Within r²SCAN+D4, BeCd4S5 [I-4] (at 2 GPa) is found to have a static εr of 8.7.
Within r²SCAN+D4, ZnMg3SeS3 [Pmm2] is found to have a static εr of 6.9.
Within r²SCAN, Hf2SnGeO8 [I-4m2] is found to have a static εr of 21.8.
TiSn2O6 [P-31m] was studied in LDA, where its static εr equals 28.2.